{"compound": "B2NAs", "space_group": "P-4m2", "system": "(110)-plane biaxial strain: +1%", "method": "PBEsol", "remark": "doubtful: differences from other cells or methods may come from unequal k-meshes, smearings or other settings", "lowest optical phonon at the zone centre (negative if imaginary) [cm⁻¹]": 299.6}